Computed values

Calculations on Ni$_{2}$PdCo (P2/m, #10) with DFT-PBEsol yield an average distance d$_{avg}$ from Pd to the 12 nearest atoms of 2.540 Å.